formula & symmetry & case & theory & RPA energy of atop CO relative to its most stable non-atop site [eV] \\
\hline
DyRhH$_{2}$ & No. 123 & (101) surface & the study of adsorption in the RPA (on RPBE's orbitals and structures) & 0.12 \\
Sr$_{2}$NiZn & No. 160 & (0001) surface & the study of adsorption in the RPA (on RPBE's orbitals and structures) & 0.21 \\